At the BEEF-vdW level, Na replacing Ca in inverse perovskite Ca₃TlN (substituted fraction x = 1/24) shows a substitution energy E_sub of 1.17 eV.
At the GGA-PBEsol level, P replacing Se (next to 4 Cd) in Cd₃Hg₃S₄Se₂ in P3m1 (substituted fraction x = 1/6) shows a substitution energy E_sub of 1.98 eV.
According to GGA-PBEsol, the (001) surface of CaSnF6 in Fm-3m (4.2 Å film) has an electron affinity (EA) of 3.42 eV.
At the DFT-LDA level, Pd4AuSnAs2 in Immm shows an electronic density of states near the Fermi level (within about 0.4 eV) of 0.468 states/eV per atom.
According to DFT-LDA, a two-dimensional (2D) nanosheet of Tl₅InS₄ in C2/m (2L) has an electron affinity (EA) of 4.24 eV.
At the r2SCAN meta-GGA level, a neutral B interstitial in YPd2Sb in P63/mmc (32-atom cell, from the pure elements) (remark: doubtful) shows an energy of formation of 1.55 eV.
According to HISS, the (10-11) face of hexagonal YSi₂ (15.7 Å thick film) has an electronic density of states near the Fermi level (within about 0.2 eV) of 0.438 states/eV per atom.
According to r2SCAN+rVV10, Sn replacing Mg in MgMnP in P4/nmm (substituted fraction x = 1/8) has a substitution energy E_sub of 2.19 eV.
At the r2SCAN+D3(BJ) level, a two-dimensional (2D) nanosheet of SnGeSe₄ in C2/c (2L) shows an ionization potential of 6.09 eV.
According to r2SCAN+rVV10, Ge₂SbAsF₁₀ in P1 has a mean atomic volume of 15.2 A^3/atom.
According to HSE06 hybrid DFT, the (100) face of Sc₂Cu₂Zn₃ in C2/m (4.2 Å thick film) (remark: doubtful: it includes the strain energy of another functional's geometry) has a surface energy γ of 1.33 J/m^2.
According to optB86b-vdW, the (110) face of Ir₇Rh₃ in C2/m (11.0 Å thick film) has an electronic density of states near the Fermi level (within about 0.2 eV) of 1.237 states/eV per atom.
At the r2SCAN meta-GGA level, Se replacing S (site 2 of 2) in La₈As₃PS₄ in R-3m (substituted fraction x = 1/8) shows a substitution energy E_sub of 0.36 eV.
At the GGA-PBEsol level, a neutral O vacancy (site 2 of 3) in Li₄Fe₃CoO₈ in C2/m (32-atom supercell, elemental reference states) (remark: doubtful: the cells may be in different spin or electronic states, so their differences needn't come from the stated change) shows an energy of formation of 3.33 eV.
According to PET-OMAD-S (machine-learned potential), Cu replacing Pd in CaPdRuGe₂ in I-4m2 (substituted fraction x = 1/5) has a substitution energy E_sub of 1.09 eV.
According to MACE-MPA-0 (machine-learned potential), Np2NSb in R-3m has a mean atomic volume of 20.2 A^3/atom.
According to r2SCAN meta-GGA, Cu2MnSiS4 in I-42m has a K_0 of 83 GPa.
According to WC, a neutral Te vacancy in a sheet of NbMo₂Se₄Te₂ (27-atom supercell, elemental reference states) (remark: doubtful: it includes the strain energy of another functional's geometry) has an energy of formation of 2.15 eV.
According to HSE06 hybrid DFT, Se replacing O in RbPO₂H₂ in Pnma (substituted fraction x = 1/16) (remark: doubtful: the cell isn't fully relaxed) has a computed largest gap near E_F of 5.407 eV and a computed energy gap between occupied and unoccupied states of 5.407 eV.
At the r2SCAN meta-GGA level, a neutral Pd vacancy (site 4 of 4) in Ca2MnPd9 in P4/mmm (24-atom cell) shows an electronic density of states near the Fermi level (within about 0.4 eV) of 0.667 states/eV per atom, a spin polarization near E_F of -6.22 %, a total spin magnetic moment of the cell of 9.878 μ_B and a largest atomic spin magnetic moment of 4.318 μ_B.
At the rVV10 level, HfSeHBr in R3m shows an average electron effective mass of 0.61 m₀.
At the vdW-DF-cx level, a neutral H vacancy in Rb₂KTeH in P4/mmm (40-atom supercell, elemental reference states) (remark: doubtful: it includes the strain energy of another functional's geometry) shows an energy of formation of 1.45 eV.
At the HSE06 hybrid DFT level, CdAl₄SbAs₃Se in Pm (remark: doubtful: it includes the strain energy of another functional's geometry) shows a heat of formation of -0.57 eV atom⁻¹.
At the GGA-PBEsol level, the (110) surface of galena (PbS) in Fm-3m (12.5 Å film) shows a surface energy γ of 0.41 J/m^2.